According to PBEsol, an O substitutional on C (O_C) (site 1 of 3) in Zr₃C₂N (P3̄1m, No. 162) (1 of 12 replaced) has a substitution energy of -4.42 eV.
At the PET-OMAD-S (machine-learned potential) level, a Si substitutional on Al (Si_Al) (12-fold site) in Pt₃Zn₃Al₂ (Pm, No. 6) (1 of 8 replaced) shows a substitution energy of 0.85 eV.
At the r2SCAN level, a Cl substitutional on O (Cl_O) (next to 2 Ta and 1 W) in WTaO₄ (P4̄2₁m, No. 113) (1 of 16 replaced) shows a substitution energy of 3.58 eV.
According to PBEsol, a Pb substitutional on Ga (Pb_Ga) in InGaZnO₄ (R3m, No. 160) (1 of 4 replaced) has a substitution energy of 3.86 eV.
According to PBEsol, a Hg substitutional on Cd (Hg_Cd) (site 3 of 3) in CdZnTe₂ (P3m1, No. 156) (1 of 12 replaced) has a substitution energy of 0.51 eV.
At the RPBE+D3 level, a Ge substitutional on P (Ge_P) (next to 3 Al and 1 In) in In₂AlP₂As (P3m1, No. 156) (1 of 8 replaced) (remark: doubtful: it includes the strain energy of another functional's geometry) shows a substitution energy of 1.56 eV.
According to PBEsol, a Zn substitutional on Al (Zn_Al) in AlTaO₄ (Cmmm, No. 65) (1 of 4 replaced) has a substitution energy of 5.71 eV.
According to MACE-MPA-0 (machine-learned potential), a Fe substitutional on Mg (Fe_Mg) in MgZnSe₂ (P4̄m2, No. 115) (1 of 8 replaced) has a substitution energy of 2.61 eV.
According to PBE+D4, a N substitutional on O (N_O) in RbTlO (P4/nmm, No. 129) (1 of 8 replaced) (remark: doubtful: it includes the strain energy of another functional's geometry) has a substitution energy of 4.60 eV.
At the PBE level, an As substitutional on P (As_P) (site 1 of 2) in Ga₂AlN₂P (Cm, No. 8) (1 of 6 replaced) (remark: doubtful) shows a substitution energy of 0.77 eV.
According to r2SCAN, an Ir substitutional on Pt (Ir_Pt) in CoPtNi (P3m1, No. 156) (1 of 9 replaced) (remark: doubtful: it includes the strain energy of another functional's geometry) has a substitution energy of 0.17 eV.
At the PET-OMAD-S (machine-learned potential) level, an Ag substitutional on Hg (Ag_Hg) in SrHg (Pm3̄m, No. 221) (1 of 16 replaced) shows a substitution energy of 0.76 eV.